Simulation summary

r²SCAN run on Hf3Al3C (Fd-3m, cubic) finished: net spin moment = 0.00 μB per atom
r2SCAN+U+rVV10 run on V2BrClF4 (P2/m, monoclinic) finished: compression modulus = 47 GPa
r²SCAN run on LiLuPt3Be13 (P3m1, trigonal), temperature: 300 finished: phonon thermal conductivity κ_ph in the direction where it is highest, from the Boltzmann equation with r2SCAN at 300 K = 6.61 W/m-K, r2SCAN-BTE orientationally averaged lattice thermal conductivity at 300 K in the isotopically pure limit = 5.82 W/m-K, proportion of heat-carrying phonon scattering due to four-phonon interactions in an r2SCAN BTE calculation at 300 K = 4.6 %, Λ_50 at 300 K (phonon BTE, r2SCAN) = 63.7 nm, r2SCAN-BTE κ_l ∥ a at 300 K = 6.61 W/m-K, κ_L along b at 300 K (r2SCAN, phonon BTE) = 6.61 W/m-K
r²SCAN run on Nb5MoNiCuB6 (Cm, monoclinic) finished: volume = 11.1 Å^3/atom
r²SCAN run on HfTiNi2Ge2(001) surface (P-4m2, tetragonal), non-spin-polarized (remark: may be polar) finished: E_surf = 2.23 J/m^2
r2SCAN+U with independent particles and r2SCAN+U's gap run on perovskite MnSnO3 (Pnma, orthorhombic) finished: polarization anisotropy of the absorption onset = 0.55 eV, independent-particle electronic dielectric constant = 4.35, α(589 nm) = 0.33 per μm, photovoltaic efficiency limit for an absorber thickness of 50 nm = 2.2 %
r2SCAN+U run on Tl2AgVO4 (C2/c) finished: compression modulus = 18 GPa
r²SCAN run on Ta3NbTc4(100) surface (Im-3m, cubic) finished: E_surf = 3.30 J/m^2